Calculated properties

| Crystal | Space group | Case | Method | Remark | Result | observed |
|---|---|---|---|---|---|---|
| ZnCu4Ge | #2 | - | optPBE-vdW | - | density of states within about 0.4 eV of the Fermi level 0.271 states/eV per atom | - |
| Cu2Sc2Sr3O5Se2 | #139 | substitutional bismuth impurity at the selenium site, 1 in 4 | r2SCAN meta-GGA | - | lattice constant a 4.110 Å; lattice constant c 27.41 Å; mean distance from the doped site to its 4 nearest neighbours 2.651 Å; change in volume per atom 3.269 % | - |
| CrTl2AgCl6 | #12 | - | DFT (PBEsol) | - | largest spin moment on one atom 2.742 μB | - |
| Al8Ir2Ti | #71 | substitutional gold impurity at the iridium site, 1 in 6 | r2SCAN meta-GGA | - | density of states within about 0.4 eV of the Fermi level 0.236 states/eV per atom | - |
| Ti3Ge2 | #127 | (100)-oriented surface, 13.5 Å film | MS0 | - | work function 3.87 eV | - |
| SnPd2Ti | #139 | - | DFT (PBEsol) | - | formation energy -0.65 eV per atom | - |
| alpha-gallium(III) oxide | #167 | (0001)-oriented surface, 9.0 Å film | DFT-LDA | - | electron affinity 4.52 eV | Ga2O3 (C2/m): electron affinity = 4 eV (approximate) |
| InIrHf | #189 | neutral hafnium vacancy, 27-atom cell, from the pure elements | BEEF-vdW | doubtful: it includes the strain energy of another functional's geometry | formation energy 2.80 eV | - |
| RbTe | #189 | - | SevenNet-0+D3(BJ) (machine-learned potential) | doubtful: it relaxed to a cell whose proportions differ from the given one's by over 8% | formation energy -0.87 eV per atom | - |
| YbCs2Cl4 | #139 | (100)-oriented surface, 5.3 Å film | MACE-MPA-0 (machine-learned potential) | - | surface energy 0.20 J/m² | - |
| BiCuBa | #109 | (110)-oriented surface, 10.0 Å film | WC | doubtful: it includes the strain energy of another functional's geometry | surface energy 0.65 J/m² | - |
| Sc2MgBr6 | #12 | 2D sheet, 2 layers | r2SCAN+D3(BJ) | - | density of states within about 0.2 eV of the Fermi level 0.644 states/eV per atom | - |
| Al4RhIr | - | (010) thin film, about 7 Å thick (on the ordered crystal's own axes) | HSE06 hybrid DFT | - | work function 4.53 eV | - |
| TaNb2As | I-4 | (100) surface, 10.3 Å film | r2SCAN meta-GGA | - | mean distance to the nearest neighbour 2.603 Å; distance between the film's outermost nuclei 9.835 Å; shortest distance between two atoms 2.544 Å | - |
| silicon diselenide | #115 | 2D sheet, 2 layers | rSCAN | - | electron effective mass 0.25 electron masses | - |
| BiAuO2 | - | (001) thin film, about 12 Å thick (on the ordered crystal's own axes), with Y for the outermost Bi | HSE06 hybrid DFT | - | calculated band gap 2.64 eV | - |